Computed values

[r2SCAN+rVV10] amorphous SnO2, reaction Sn-O + HBr → Sn-Br + H-O of one molecule with one Sn-O bond, at one 2.05 Å bond picked as typical, with the attacked Sn bonded to 6 O, and the leaving O to 3 Sn at angles of 102° and 130° to the bond, with the molecule beside it, before it reacts (remark: a learned potential made the glass; other bonds change too): q_Bader(attacked Sn) = 2.52 e, net Bader charge on the departing O = -1.29 e, q_Bader(Br of the molecule) = -0.04 e, QTAIM charge of the transferred H atom = 0.14 e